First-principles data

Q: What does r2SCAN+rVV10 give for Pcca BiGaO3(001) on P4/nmm SnO(001)?
A: The work of separation is 0.509 J/m², the shortest distance across is 2.67 Å and the interface dipole is 0.279 eV.

Task: estimate the r2SCAN+rVV10 result for a Pnma MgB4(001)/Pnma SnS(100) stack.
Answer: work of separation 1.05 J/m², shortest distance across 2.28 Å and interface dipole 0.308 eV